{"formula": "low-density amorphous InGaZnO4 (5.24 g/cm³)", "case": "Zn atom (bonded to 4 O at 1.85 to 2.15 Å), quenched structure 4, no defects", "xc": "LAK on r2SCAN geometries", "remark": "such values missed their lab check; a learned potential made the glass", "nuclear quadrupole coupling constant C_Q of ⁶⁷Zn [MHz]": -33.6}